Simulation summary

Task: estimate the DFT-HSE06 result for BiMgS$_{2}$I (C2/m).
Answer: computed min. direct gap 2.578 eV

Q: What does SevenNet-0 (machine-learned potential) give for Al$_{4}$Cr$_{5}$Si (P4/mmm)?
A: The heat of formation is -0.2 eV/atom.